Computed values

Q: What does HSE06 give for a H–O defect pair (H_i–O_C) in 4H-SiC (h configuration on the C sublattice, M(q = +3) = 0 μ_B, M(q = +2) = 1 μ_B) (remark: one charge is never the lowest (negative U); the pair isn't bound at some charges)?
A: The generalized coordinate change ΔQ, charge states +3/+2 is 4.07 amu^½ Å and the maximum ionic displacement between the +3 and +2 charge states is 0.84 angstrom.

Task: estimate the HSE06 result for vanadium incorporated on the Hf sublattice in hafnon (HfSiO4) (net spin moment: 2 μB for charge -1, 3 μB for charge -2).
Answer: generalized coordinate change ΔQ, charge states -1/-2 2.44 amu^½ Å and maximum ionic displacement between the -1 and -2 charge states 0.28 angstrom

Q: What does r2SCAN give for an O–P defect pair (O_i–P_Si) in quartz (SiO2) (P3_221) (μ_tot(q = +1) = 0 μB, μ_tot(q = 0) = 1 μB, q = 0 in a metastable atomic configuration)?
A: The generalized coordinate change ΔQ, charge states +1/0 is 5.66 amu^½ Å and the maximum ionic displacement between the +1 and 0 charge states is 0.72 angstrom.

Task: estimate the HSE06 result for As on Zn's site in wurtzite ZnO (P63mc) (net spin 0 μB at charge +3 and 1 μB at charge +2) (remark: one charge is never the lowest (negative U)).
Answer: generalized coordinate change ΔQ, charge states +3/+2 2.36 amu^½ Å and maximum ionic displacement between the +3 and +2 charge states 0.18 angstrom

Q: What does DD-r2SCAN give for an O–H defect pair (O_i–H_i) in monoclinic HfO2 (net spin moment: 1 μB for charge 0, 0 μB for charge -1) (remark: one charge is never the lowest (negative U))?
A: The generalized coordinate change ΔQ, charge states 0/-1 is 3.60 amu^½ Å and the maximum ionic displacement between the 0 and -1 charge states is 0.20 angstrom.

Task: estimate the r2SCAN result for Ag incorporated on the Al sublattice in wurtzite AlN (P6_3mc) (net spin moment: 2 μB for charge 0, 1 μB for charge -1).
Answer: generalized coordinate change ΔQ, charge states 0/-1 1.07 amu^½ Å and maximum ionic displacement between the 0 and -1 charge states 0.07 angstrom

Task: estimate the HISS result for Al on Si's site next to interstitial Fe in diamond cubic Si (Fd-3m) (net spin 4 μB at charge +1 and 3 μB at charge 0).
Answer: generalized coordinate change ΔQ, charge states +1/0 1.61 amu^½ Å and maximum ionic displacement between the +1 and 0 charge states 0.16 angstrom

Task: estimate the DD-r2SCAN result for C incorporated on the O sublattice in monoclinic ZrO2 (at the O site with 3 Zr neighbors (average distance 2.09 Å), spin moment 1 μB in the +3 charge state and 2 μB in the +2 charge state) (remark: it has rearranged away from the named sites; one charge is never the lowest (negative U); the spin is unsure).
Answer: generalized coordinate change ΔQ, charge states +3/+2 5.92 amu^½ Å and maximum ionic displacement between the +3 and +2 charge states 1.02 angstrom

Task: estimate the DD-r2SCAN result for a H–S defect pair (H_i–S_O) in beta-Ga2O3 (at the O site with 3 Ga neighbors (average distance 1.91 Å), spin moment 0 μB in the +3 charge state and 1 μB in the +2 charge state) (remark: one charge is never the lowest (negative U); the pair isn't bound at some charges).
Answer: generalized coordinate change ΔQ, charge states +3/+2 6.04 amu^½ Å and maximum ionic displacement between the +3 and +2 charge states 0.86 angstrom

Task: estimate the DD-r2SCAN result for a Zn–Li defect pair (Zn_Ga–Li_Ga) in hexagonal GaN (net spin moment: 1 μB for charge -2, 0 μB for charge -3) (remark: the pair isn't bound at some charges).
Answer: generalized coordinate change ΔQ, charge states -2/-3 1.79 amu^½ Å and maximum ionic displacement between the -2 and -3 charge states 0.16 angstrom

Q: What does HSE06 give for interstitial O near the interface of amorphous HfO2 on amorphous InGa3Zn2O8 (0.7 Å into the amorphous HfO2 from interface 1, bonded to 2 O at charge +2, bonded to 2 Hf + 2 Zn at charge -2) (remark: one site in one model; includes a wider rearrangement of the stack; not converged with the cell's size; this method missed its lab check; includes rebonding)?
A: The offset ΔQ of the potential energy minima in the configuration coordinate diagram, 0/-2 is 16.3 amu^½ Å.

Q: What does r2SCAN give for Ta incorporated on the Al sublattice in alpha-Al2O3 (R-3c) (μ_tot(q = -3) = 1 μB, μ_tot(q = -4) = 0 μB, q = -4 in a metastable atomic configuration) (remark: one charge is never the lowest (negative U); one charge would lose its carrier to a band)?
A: The generalized coordinate change ΔQ, charge states -3/-4 is 2.20 amu^½ Å and the maximum ionic displacement between the -3 and -4 charge states is 0.26 angstrom.

Q: What does r2SCAN give for Au incorporated on the In sublattice in bixbyite In2O3 (Ia-3) (at the In site with 6 O neighbors (average distance 2.18 Å), spin moment 0 μB in the +2 charge state and 1 μB in the +1 charge state) (remark: one charge is never the lowest (negative U))?
A: The generalized coordinate change ΔQ, charge states +2/+1 is 2.21 amu^½ Å and the maximum ionic displacement between the +2 and +1 charge states is 0.26 angstrom.

Task: estimate the HISS result for Nb incorporated on the Mg sublattice in rocksalt MgO (net spin moment: 1 μB for charge +2, 2 μB for charge +1).
Answer: generalized coordinate change ΔQ, charge states +2/+1 1.10 amu^½ Å and maximum ionic displacement between the +2 and +1 charge states 0.12 angstrom

Q: What does HISS give for a B vacancy in h-BN (net spin moment: 1 μB for charge 0, 2 μB for charge -1) (remark: may be a broken-symmetry spin state)?
A: The generalized coordinate change ΔQ, charge states 0/-1 is 0.81 amu^½ Å and the maximum ionic displacement between the 0 and -1 charge states is 0.10 angstrom.

Q: What does r2SCAN give for Rh incorporated on the In sublattice in zincblende InP (net spin moment: 0 μB for charge +2, 1 μB for charge +1)?
A: The generalized coordinate change ΔQ, charge states +2/+1 is 2.30 amu^½ Å and the maximum ionic displacement between the +2 and +1 charge states is 0.11 angstrom.